DFT results

compound & space group & method & result \\
\hline
HfMoN & P4/nmm & r2SCAN meta-GGA & mean Bader basin volume (Hf) 11.3 Å³; mean Bader basin volume (Mo) 16.7 Å³; mean Bader basin volume (N) 11.4 Å³ \\
Co4GaS8 & F-43m & r2SCAN meta-GGA & mean Bader basin volume (Co) 9.1 Å³; mean Bader basin volume (Ga) 13.0 Å³; mean Bader basin volume (S) 20.8 Å³ \\
La3MgO & Cmmm & r2SCAN+rVV10 & mean Bader basin volume (La) 30.2 Å³; mean Bader basin volume (Mg) 31.6 Å³; mean Bader basin volume (O) 12.5 Å³ \\
HfScTe4 & P2/m & r2SCAN+rVV10 & mean Bader basin volume (Sc) 11.5 Å³; mean Bader basin volume (Hf) 14.8 Å³; mean Bader basin volume (Te) 39.0 Å³ \\
AuS3TlU & Cmcm & r2SCAN+rVV10 & mean Bader basin volume (Tl) 28.2 Å³; mean Bader basin volume (Au) 22.8 Å³; mean Bader basin volume (U) 19.4 Å³; mean Bader basin volume (S) 26.1 Å³ \\
AlFe6Ti5 & Immm & r2SCAN meta-GGA & mean Bader basin volume (Ti) 9.2 Å³; mean Bader basin volume (Fe) 16.1 Å³; mean Bader basin volume (Al) 6.5 Å³ \\
AgHfTi & P4/nmm & r2SCAN meta-GGA & mean Bader basin volume (Hf) 20.1 Å³; mean Bader basin volume (Ti) 14.8 Å³; mean Bader basin volume (Ag) 21.2 Å³ \\
Ga2PtTi2 & P4/mbm & r2SCAN meta-GGA & mean Bader basin volume (Ti) 11.1 Å³; mean Bader basin volume (Pt) 24.2 Å³; mean Bader basin volume (Ga) 16.1 Å³ \\
C2SSnV4 & P-6m2 & r2SCAN meta-GGA & mean Bader basin volume (V) 9.0 Å³; mean Bader basin volume (Sn) 23.3 Å³; mean Bader basin volume (C) 11.4 Å³; mean Bader basin volume (S) 16.9 Å³ \\
B2CoMn2 & Cmmm & r2SCAN meta-GGA & mean Bader basin volume (Mn) 9.2 Å³; mean Bader basin volume (Co) 11.8 Å³; mean Bader basin volume (B) 7.8 Å³ \\
C20H17N3 & P2_1 & r2SCAN+rVV10 & mean Bader basin volume (C) 9.6 Å³; mean Bader basin volume (H) 6.2 Å³; mean Bader basin volume (N) 17.8 Å³ \\
Y3Ni8Pd & R3m & r2SCAN meta-GGA & mean Bader basin volume (Y) 13.9 Å³; mean Bader basin volume (Ni) 14.0 Å³; mean Bader basin volume (Pd) 18.4 Å³ \\
O7ScSi2Y & C2 & r2SCAN meta-GGA & mean Bader basin volume (Y) 12.8 Å³; mean Bader basin volume (Sc) 8.7 Å³; mean Bader basin volume (Si) 2.8 Å³; mean Bader basin volume (O) 15.2 Å³ \\
Zr4Cu2O & Fd-3m & r2SCAN meta-GGA & mean Bader basin volume (Zr) 16.6 Å³; mean Bader basin volume (Cu) 19.2 Å³; mean Bader basin volume (O) 10.5 Å³ \\
Bi3Ho5 & Pnma & r2SCAN+rVV10 & mean Bader basin volume (Ho) 21.0 Å³; mean Bader basin volume (Bi) 40.6 Å³ \\
CeCs2La2O6 & C2/m & r2SCAN meta-GGA & mean Bader basin volume (Cs) 35.1 Å³; mean Bader basin volume (La) 19.9 Å³; mean Bader basin volume (Ce) 16.6 Å³; mean Bader basin volume (O) 17.9 Å³ \\
Ti8Ni3Ag & P4/mmm & r2SCAN meta-GGA & mean Bader basin volume (Ti) 13.1 Å³; mean Bader basin volume (Ni) 17.7 Å³; mean Bader basin volume (Ag) 22.1 Å³ \\
Ge2MgTm2 & P4/mbm & r2SCAN meta-GGA & mean Bader basin volume (Tm) 17.5 Å³; mean Bader basin volume (Mg) 11.3 Å³; mean Bader basin volume (Ge) 30.1 Å³ \\
D03 Mg3Y & - & r2SCAN meta-GGA & mean Bader basin volume (Y) 24.1 Å³; mean Bader basin volume (Mg) 24.5 Å³ \\
BaAu2Sb2 & P4/nmm & r2SCAN+rVV10 & mean Bader basin volume (Ba) 26.9 Å³; mean Bader basin volume (Au) 26.0 Å³; mean Bader basin volume (Sb) 26.5 Å³ \\
Zr3Pt2AuZn3 & P-62m & r2SCAN meta-GGA & mean Bader basin volume (Zr) 13.8 Å³; mean Bader basin volume (Pt) 24.8 Å³; mean Bader basin volume (Au) 23.3 Å³; mean Bader basin volume (Zn) 14.7 Å³ \\
Br2CdFK & P2_1/m & r2SCAN+rVV10 & mean Bader basin volume (K) 20.5 Å³; mean Bader basin volume (Cd) 16.5 Å³; mean Bader basin volume (Br) 37.9 Å³; mean Bader basin volume (F) 16.4 Å³ \\
CCsN6O2 & P2_1/c & r2SCAN meta-GGA & mean Bader basin volume (Cs) 37.7 Å³; mean Bader basin volume (C) 7.3 Å³; mean Bader basin volume (O) 17.2 Å³; mean Bader basin volume (N) 12.3 Å³ \\
Al3Cl12Dy & P3_112 & r2SCAN+rVV10 & mean Bader basin volume (Dy) 14.9 Å³; mean Bader basin volume (Al) 4.6 Å³; mean Bader basin volume (Cl) 33.5 Å³ \\
Mg3Ag2 & I4/mmm & r2SCAN meta-GGA & mean Bader basin volume (Mg) 8.1 Å³; mean Bader basin volume (Ag) 34.9 Å³ \\
C7H6O2S5 & P21 & r2SCAN+rVV10 & mean Bader basin volume (C) 8.6 Å³; mean Bader basin volume (H) 6.1 Å³; mean Bader basin volume (O) 13.0 Å³; mean Bader basin volume (S) 25.5 Å³ \\
La3NiPt & C2/m & r2SCAN meta-GGA & mean Bader basin volume (La) 27.6 Å³; mean Bader basin volume (Ni) 22.9 Å³; mean Bader basin volume (Pt) 31.9 Å³ \\
AsCu2S3 & Cmc2_1 & r2SCAN meta-GGA & mean Bader basin volume (Cu) 13.5 Å³; mean Bader basin volume (As) 20.9 Å³; mean Bader basin volume (S) 23.4 Å³ \\
Fe4MgSn6 & I-42m & r2SCAN meta-GGA & mean Bader basin volume (Mg) 8.0 Å³; mean Bader basin volume (Fe) 14.3 Å³; mean Bader basin volume (Sn) 25.5 Å³ \\
Ba2FeO6Ti & P3m1 & r2SCAN+U & mean Bader basin volume (Ba) 21.2 Å³; mean Bader basin volume (Fe) 7.0 Å³; mean Bader basin volume (Ti) 6.9 Å³; mean Bader basin volume (O) 12.5 Å³ \\
Al3AuHf4 & Pmm2 & r2SCAN meta-GGA & mean Bader basin volume (Hf) 17.2 Å³; mean Bader basin volume (Au) 27.4 Å³; mean Bader basin volume (Al) 18.7 Å³ \\
ScTi2W & P4/mmm & r2SCAN meta-GGA & mean Bader basin volume (Sc) 14.9 Å³; mean Bader basin volume (Ti) 16.1 Å³; mean Bader basin volume (W) 27.1 Å³ \\